Computed values

V(C2O4)(H2O)4⁺ (aq), octahedral, triplet, ligand bound by 2 carboxyl O; ligand, in any protonation state: oxalate by B3LYP-D4/C-PCM with no outer waters => V-O(carboxy) bond length 1.967 angstrom, min. V–water bond length 2.035 angstrom, longest V–OH2 bond length 2.072 angstrom
Y/Ta co-substituted Pca2₁ Hf0.5Zr0.5O2 (Y on 6.25% of cation sites, Ta on 6.25% of cation sites), +2% biaxially strained (001) film, disorder represented by a single Hf14Zr14Y2Ta2O64 SQS, concerted polarization flip via Pbcm as the oxygens pass between cations from one side of their plane to the other by DFT-LDA (remark: not checked against measurements) => ferroelectric switching energy barrier 141.9 meV per formula unit, end-point energy difference of the switching path (final minus initial) at fixed dopant arrangement 0.0 meV per formula unit, spontaneous polarisation along c, taken as half the switched charge 68.4 μC/cm²
bare Au(111), ordered monolayer of the alkyne C12H5F17 (R-C≡CH → RCC* + ½ H2, R = 1H,1H,2H,2H-perfluorodecyl), 2.29 molecules per nm², 1 per cell by r²SCAN+rVV10 on rev-vdW-DF2 geometries (remark: not checked against measurements; without the herringbone reconstruction) => SAM formation energy per molecule vs the unfunctionalized surface and gas-phase precursor (negative if exothermic) -0.86 eV, φ (uncoated substrate) 5.29 eV
amorphous In-Zn oxide (In:Zn = 1:5), O atom (neighbours Zn at 1.91 Å (which has 4 O), Zn at 1.98 Å (5 O), Zn at 2.05 Å (5 O), In at 2.21 Å (6 O); 3.62 Å from the defect) at an O vacancy holding two H (charge 0; as two H on metals; the missing O was bonded to 2 In and 2 Zn; nearest metals Zn at 1.9 Å, In at 2.2 Å, In at 2.5 Å, Zn at 2.7 Å and Zn at 3.6 Å) by HSE06 on r²SCAN geometries (remark: such values missed their lab check; a learned potential made the glass) => ¹⁷O NMR quadrupolar coupling parameter C_Q -2.65 MHz, EFG asymmetry parameter η 0.49
Ta3N5 glass, reaction Ta-N + H2 → Ta-H + H-N of one molecule with one Ta-N bond, at one representative 2.15 Å Ta–N bond, attacked Ta coordinated by 6 N, leaving N by 4 Ta at 77°, 103° and 163° to that bond by PBE0-D3(BJ) on r²SCAN+rVV10 geometries (remark: a learned potential made the glass) => theoretical zone-center band gap of the bare supercell before adding the molecule 3.08 eV, theoretical Eg(Γ) of the cell in the reactant complex 3.04 eV
cluster of 3 copper atoms on the (100) face of silicon (2×1 reconstruction), with one OH and one H coadsorbed on every dimer and all OH lined up on one side of the row by r²SCAN+rVV10 (remark: this method missed its lab check; reactions weren't searched for, so a lower one may exist) => energy of a surface-bond-breaking form relative to the ground-state intact form -0.60 eV
Ti5Si3 in P63/mcm, dissolved Ga, rich limits set by the pure elements or spontaneous vacancies, ignoring other compounds by r2SCAN meta-GGA (remark: not checked against measurements) => equilibrium interstitial diffusion activation energy Q in the Ti-rich limit, measured from its lowest-energy site 3.86 eV, equilibrium interstitial diffusion activation energy Q in the Si-rich limit, measured from its lowest-energy site 1.99 eV
single Co adatom on bare bixbyite In2O3(111), including reactions with the surface by rev-vdW-DF2 (remark: the same calculation in r2SCAN+rVV10 missed its lab check; it reacts with the surface, and a lower structure may well be missing) => adatom binding energy Eb, free-atom reference (positive = bound) 3.65 eV